compound	system	method	remark	log10 of the net rate per site in s⁻¹, ignoring competing reactions (150 °C)	log10 of the net rate per site in s⁻¹, ignoring competing reactions (250 °C)	log10 of the net rate per site in s⁻¹, ignoring competing reactions (350 °C)	log10 of the net rate per site in s⁻¹, ignoring competing reactions (450 °C)
non-crystalline SiO$_2$ with 4.1 surface OH groups per square nanometer	reaction O-H* + Hf(OiPr)4 → O-Hf(OiPr)3* + iPrOH (Hf(OiPr)4 = tetraisopropoxohafnium), 1.45 nm² surface unit cell, gas-phase pressure of 10 Pa	transition-state theory on rev-vdW-DF2//r2SCAN+rVV10	this method missed its lab check on sticking probabilities; a lower path may exist; one patch of a glass that a learned potential made; the slab has a lower form	4.1	4.1	3.8	3.0